First-principles data

When Mg:HfO₂ in the antipolar Pbca phase, 3.12 cation% Mg, with compensating V_O on 1.56% of O sites (clamped to the polar phase's (111) plane at +1% biaxial strain, in its own lowest orientation, one quasi-random Hf31MgO63 cell) is calculated with DFT (PBEsol) (remark: not checked against measurements), the relative energy with respect to the ferroelectric Pca2_1 film is -7.9 meV per formula unit.
When Mo/N-terminated β-Mo₂N(001) with an adsorbed layer of CH₃ (1.08 nm² cell) is calculated with r2SCAN+rVV10//rev-vdW-DF2 (remark: not checked against measurements; the surface itself rearranges; at best metastable in rev-vdW-DF2; lies above a mixture of thinner and denser layers in rev-vdW-DF2), the mean adsorption energy (per adsorbate, negative for favorable adsorption) at a surface density of 12.0 nm⁻² is -1.23 eV.
We ran scalar-relativistic r2SCAN on a pair of neutral Na and I atoms in vacuum (lowest electronic state found) and found that its energy of the next electron configuration found above the lowest at 0.6 Å separation is 0.11 eV.
We ran RPBE ΔSCF on r2SCAN+rVV10 geometries on a Ta atom (bonded to 5 Cl, and to 2 Cu of the surface) of intact adsorbed TaCl5 on clean Cu(111) (coverage 1.14 per nm²) (remark: not checked against measurements; less sure for a transition metal in a compound) and found that its E_B(Ta 4f7/2) + Φ(adsorbate-free surface) − E_B(Ta 4f7/2 of Ta bonded to 5 Cl in gas-phase TaCl₅) is -4.28 eV.
When an O atom (bonded to 2 Ga and 1 Zn; 3.37 Å from the defect) at an O vacancy (charge +2; the missing O was bonded to 1 In and 2 Zn; nearest metals Zn at 2.6 Å, Zn at 2.7 Å, In at 3.1 Å, Zn at 3.5 Å and Ga at 3.6 Å) in amorphous InGaZnO₄ generated with a cooling rate of 270 K/ps is calculated with DFT (r2SCAN) (remark: not checked against measurements; a learned potential made the glass; includes a lasting rearrangement of the glass; without the cell's charged background, about 0.2 eV higher per unit of positive charge; with the core hole its sign may differ), the initial-state contribution to the O 1s binding energy shift from the average over O atoms in the defect-free film is -0.23 eV and the O 1s binding energy shift in the initial-state approximation, relative to the same atom without the defect is 0.40 eV.
We ran r2SCAN molecular dynamics on one impact of a neutral 35 eV Ar atom on rearranged form of amorphous Si3N4 with NH2 and NH (incident along the normal, aimed at a point 0.1 Å from the middle of the widest gap between the top atoms, on a line that passes 1.87 Å from H 2.1 Å below the top and 0.54 Å from N 3.1 Å below the top, slab at 0 K) (remark: the total energy wasn't well conserved; the slab is thin for this impact; one trajectory, not a mean; a learned potential made the glass) and found that its total kinetic energy of the atoms remaining at the end of the 329 fs trajectory is 8.55 eV, its change in potential energy ΔU at the end of the trajectory, t = 329 fs is 9.26 eV and its energy lost to the surrounding solid (modeled as damping) by the end of the simulation at 329 fs is 18.58 eV.
When the band of the O-H stretch of hydrogen-bonded OH bonded to two Al (mixed with the O-H stretch of weakly hydrogen-bonded OH bonded to two Al; the highest in wavenumber of 3 such; one mode per cell) at the reacting site after the step O-H* + SiMe3Cl → O-SiMe3* + HCl on OH-terminated α-Al₂O₃(0001) with 15.3 bridging OH nm⁻² (1.4 nm² cell) is calculated with DFT (PBEsol) (remark: the product may have lower forms), the d_avg of the bonds involved in the stretching mode is 0.972 Å.
When CHCHCH(a) → CHCHC(a) + H(a) on the Al-terminated (100) face of RuAl is calculated with rev-vdW-DF2 (remark: this method missed its lab check), the intrinsic activation energy of the surface step, from the adsorbed reactant is 1.54 eV.
When HfCl4 adsorbed on a full inhibitor layer of butylamine (bound by BuNH2 + OH* → C4H10N* + H2O; 4.2 per nm²), less one molecule per cell, on amorphous HfO₂ with 6.7 OH per 100 Å² of surface (1.19 nm² cell) is calculated with HSE06-D3(BJ)//r2SCAN+rVV10 (remark: not checked against measurements; includes a rearrangement of the surface; one patch of a glass that a learned potential made), the molecular adsorption energy (negative if bound) is -2.23 eV.
When an O atom (in C2H5O; bonded to C, and to Zn of the surface; accepting 2 H bonds from O) of reacted EtOH (split into C2H5O (on Zn) and H (on O)) on hydroxylated wz-ZnO(0001) (5.6 μ-OH nm⁻²) (coverage 0.92 per nm²) is calculated with PBEsol ΔSCF on r2SCAN+rVV10 geometries (remark: not checked against measurements; the slab has an unscreened polarization field; other products may be lower), the core-level O 1s binding-energy shift (relative to O bonded to H and C in gaseous EtOH) is -4.67 eV.
We ran rev-vdW-DF2 on an ordered monolayer of the phosphonic acid C10H6F17O3P (R-PO(OH)2 → RPO3* + H2, R = 1H,1H,2H,2H-perfluorodecyl) on clean Mo(110) (remark: this kind of calculation missed its lab check) and found that its most stable coverage by energy per molecule (among 2.38, 2.86 and 3.58) is 3.58 molecules/nm².
We ran r2SCAN+rVV10 on CO adsorbed on α-cristobalite SiO₂(101) with 2.4 –OSi(CH3)3 and 2.4 –OH per nm² (coverage 0.61 per nm², intact) (remark: one of several forms of this termination) and found that its shortest adsorbate-surface C(ads)···H(surf) contact (non-bonded) is 2.12 Å and its largest C-O bond length change, adsorbed minus free molecule is -0.001 Å.
We ran r2SCAN-D4//ωB97X-D3(BJ) on the SnH₂ + Br channel of gas-phase SnH₂Br dissociation (remark: not checked against measurements) and found that its bond strength (BDE, 0 K) is 2.55 eV.
When the gas-phase ion-pair formation e⁻ + AlMe2(PH3) → AlMe(PH3)⁺ + CH3⁻ + e⁻ is calculated with ωB97M-V//ωB97X-D3(BJ) (remark: not checked against measurements), the thermochemical reaction threshold ΔE(0 K) is 8.69 eV.
We ran r2SCAN with a full core hole on an O atom (neighbours In at 2.08 Å (which has 6 O), In at 2.12 Å (5 O), In at 2.13 Å (5 O)) in amorphous In-Ga-Zn oxide (In:Ga:Zn = 4:1:1) (defect-free, quenched sample 3, 1 eV broadening, energy scale calibrated to ZnO's measured peak) (remark: such values missed their lab check; a learned potential made the glass) and found that its O K-edge onset energy (σ = 0.25 Mb) is 531.28 eV, its spectral centroid E_c of the oxygen K-edge absorption in the range 528 to 548 eV is 538.38 eV, its X-ray absorption peak energy E_p (O K edge, 1st of 3 peaks) is 532.7 eV, its energy position of oxygen K-edge XANES peak 2 of 3 is 539.5 eV and its photon energy at the 3rd of 3 O K-edge absorption maxima is 545.7 eV.
When the dipolar dissociation (DD) channel e⁻ + HfF₄(OH₂) → F⁻ + [HfF₃(OH₂)]⁺ + e⁻ (gas phase) is calculated with B2GP-PLYP-D3(BJ)//ωB97X-D3(BJ) (remark: not checked against measurements), the thermochemical reaction threshold ΔE(0 K) is 9.78 eV.